Fe3Ni2 (P4/mmm) by r²SCAN => real part of the dielectric function at 633 nm -3.9, imaginary permittivity ε″ at 633 nm 29
Ba10Ge7O3 (P-6m2) by r²SCAN => real part of the dielectric function at 633 nm 7.2, imaginary permittivity ε″ at 633 nm 5.7
MnFe3Al2 (Cmmm) by r²SCAN => real part of the dielectric function at 633 nm -5.0, imaginary permittivity ε″ at 633 nm 20
Sc5GeO5 (C2/m) by r²SCAN => real part of the dielectric function at 633 nm 5.7, imaginary permittivity ε″ at 633 nm 2.7
Sc2Ti4Si3N3 (C2/c) by r²SCAN => real part of the dielectric function at 633 nm -0.56, imaginary permittivity ε″ at 633 nm 17
Pd3Pt4Zn2 (C2/m) by r²SCAN => real part of the dielectric function at 633 nm -13, imaginary permittivity ε″ at 633 nm 18
CaPdZnAl (R3m) by r²SCAN => real part of the dielectric function at 633 nm -9.1, imaginary permittivity ε″ at 633 nm 6.6
Ce2PbH2 (I4/mmm) by r²SCAN => real part of the dielectric function at 633 nm 6.6, imaginary permittivity ε″ at 633 nm 17
RhPtAl2 (P4/mmm) by r²SCAN => real part of the dielectric function at 633 nm -4.8, imaginary permittivity ε″ at 633 nm 9.3
Zr3Ir2PdZnGa2 (Amm2) by r²SCAN => real part of the dielectric function at 633 nm 9.2, imaginary permittivity ε″ at 633 nm 23
Nb4ZnC2As (P-6m2) by r²SCAN => real part of the dielectric function at 633 nm 2.3, imaginary permittivity ε″ at 633 nm 21
V8Ga (Fmmm) by r²SCAN => real part of the dielectric function at 633 nm 0.42, imaginary permittivity ε″ at 633 nm 25
La4AsSeS2 (P2/m) by r2SCAN+rVV10 => real part of the dielectric function at 633 nm 1.1, imaginary permittivity ε″ at 633 nm 1.6
ZrNiRhCu (Pmmm) by r²SCAN => real part of the dielectric function at 633 nm 15, imaginary permittivity ε″ at 633 nm 47
Ti2MoRu (P4/mmm) by r²SCAN => real part of the dielectric function at 633 nm 3.4, imaginary permittivity ε″ at 633 nm 26
Mg2Rh3Ge (P-3m1) by r²SCAN => real part of the dielectric function at 633 nm 0.00, imaginary permittivity ε″ at 633 nm 18
La6P2Se3S (C2/m) by r2SCAN+rVV10 => real part of the dielectric function at 633 nm 2.0, imaginary permittivity ε″ at 633 nm 1.4
Y2ScAl (Imm2) by r²SCAN => real part of the dielectric function at 633 nm 0.66, imaginary permittivity ε″ at 633 nm 18
ScIr2Si2 (I4/mmm) by r²SCAN => real part of the dielectric function at 633 nm 4.3, imaginary permittivity ε″ at 633 nm 15
LaPdAg (Pmma) by r²SCAN => real part of the dielectric function at 633 nm 0.99, imaginary permittivity ε″ at 633 nm 10
Cu5Au6Zn (P2/m) by r²SCAN => real part of the dielectric function at 633 nm -11, imaginary permittivity ε″ at 633 nm 5.5
Zr2Ga2Al (P4/mbm) by r²SCAN => real part of the dielectric function at 633 nm 6.5, imaginary permittivity ε″ at 633 nm 22
NbPt5Al4 (Pmmm) by r²SCAN => real part of the dielectric function at 633 nm -9.5, imaginary permittivity ε″ at 633 nm 13
SrRhSi2 (P21/m) by r²SCAN => real part of the dielectric function at 633 nm 3.7, imaginary permittivity ε″ at 633 nm 17
BaAuSn2As (Cmcm) by r2SCAN+rVV10 => real part of the dielectric function at 633 nm -0.45, imaginary permittivity ε″ at 633 nm 18
Cu2GeF6 (P42/mnm) by r²SCAN => real part of the dielectric function at 633 nm 2.9, imaginary permittivity ε″ at 633 nm 0.91
MgAg2Zn (P4/mmm) by r²SCAN => real part of the dielectric function at 633 nm -15, imaginary permittivity ε″ at 633 nm 15
Y3Cu8Zn3 (Immm) by r²SCAN => real part of the dielectric function at 633 nm -12, imaginary permittivity ε″ at 633 nm 14
Pd2SnSb (P-6m2) by r²SCAN => real part of the dielectric function at 633 nm -12, imaginary permittivity ε″ at 633 nm 17
La2Ag3Al (Fmmm) by r²SCAN => real part of the dielectric function at 633 nm -10, imaginary permittivity ε″ at 633 nm 13
SrRuSn2 (P21/m) by r²SCAN => real part of the dielectric function at 633 nm 1.5, imaginary permittivity ε″ at 633 nm 16
DyZn3 (Pnma) by r²SCAN => real part of the dielectric function at 633 nm -1.4, imaginary permittivity ε″ at 633 nm 20